Simulation summary

Compound & Space group & System & Functional & Work function [eV] \\
\hline
AgS$_{2}$ & Pa$\bar{3}$ & (001) face, 12.2 Å film & BEEF-vdW & 5.46 \\
GaCo$_{5}$Mn$_{6}$ & Cmmm & (010) face, 12.0 Å film & r2SCAN & 4.35 \\
Mo$_{3}$WNb & I4mm & (110) face, 6.7 Å film & r2SCAN & 4.69 \\
Ba4SbBiO & I4mm & (100) surface, 7.8 Å film & PBEsol & 2.71 \\